Simulation summary

| Crystal | System | Method | Remark | Co 2p3/2 BE (vs. EF, one-point calibration to experiment) [eV] |
|---|---|---|---|---|
| clean Co(0001) surface | surface Co atom (bonded to 9 Co, and to 2 F of the adsorbate; 0.2 Å above the adsorbate-free surface's top heavy atom) beside reacted NF3 (split into N (on Co) and 3 × F (on Co)), surface concentration Γ = 1.19 nm⁻² | RPBE ΔSCF on r2SCAN+rVV10 geometries | its lab check passed, but had no case like this; its calibration, in a metal, may not carry over; other products may be lower; about the mean of a spin-split line | 778.00 |
| Si-terminated bare CoSi2(111) surface (outermost trilayer Si-Co-Si) | surface Co atom (bonded to 7 Si, and to C of the adsorbate; 0.4 Å below the adsorbate-free surface's top heavy atom) beside intact adsorbed CF2, surface concentration Γ = 0.91 nm⁻² | RPBE ΔSCF on r2SCAN+rVV10 geometries | its lab check passed, but had no case like this; its calibration, in a metal, may not carry over; at best metastable, as a reacted form is lower | 778.56 |